We ran r²SCAN on Mo5O14Cl2 (Cm) and found that its bulk modulus B0 is 26 GPa.
We ran diffusion Monte Carlo on cohesion (with LDA's fixed nodes, against r2SCAN+rVV10) on B3AsP2 (Imm2) and found that its cohesive energy correction ΔE_coh from diffusion quantum Monte Carlo is -0.20 eV atom⁻¹.